{"formula": "ordered Ga0.5Al0.5Sb", "sg": "R3m", "xc": "HSE06+D3", "cell volume per atom [Å³ per atom]": 27.9}
{"formula": "hexagonal GeO2", "xc": "r2SCAN+rVV10", "calculated band gap [eV]": 4.19, "experiment": "band gap 6.6 eV (hexagonal, quartz type)"}